compound, symmetry, system, theory, remark, formation energy E_f [eV]
tetragonal CuHg2AlS4, "I-4, no. 82", "neutral mercury vacancy defect (v_Hg), 2c site (0, 0.5, 0.25), under Hg-rich conditions", DFT-r2SCAN, -, 1.1
Pu2C3-type diyttrium tricarbide, -, "neutral carbon vacancy defect (v_C), C-rich", DFT-r2SCAN, -, 0.7
CaCu4Al8, I4/mmm, "neutral Al vacancy, site 8j at 0.28 0.5 0, Al-rich", DFT-r2SCAN, -, 0.9
MgGeAs2, I-42d, "neutral Mg vacancy, Mg-rich", DFT-r2SCAN, -, 3.5
tetragonal Cd2SeS, "I-42d, no. 122", "neutral sulfur vacancy defect (v_S), S-rich", r²SCAN+rVV10, -, 3.0
tetragonal Ti5Mn4Au, "P4/mmm, no. 123", "neutral titanium vacancy defect (v_Ti), 2g (0, 0, 0.38), titanium-rich growth", DFT-r2SCAN, ends as Mn on Ti's site beside a vacancy of Mn, 1.9
PtSe, P42/mmc, "neutral Pt vacancy, Pt-rich", DFT-r2SCAN, -, 1.6
cubic Nb3Cr3N, "Fd-3m, no. 227", "neutral niobium vacancy defect (v_Nb), Nb-rich", DFT-r2SCAN, -, 3.9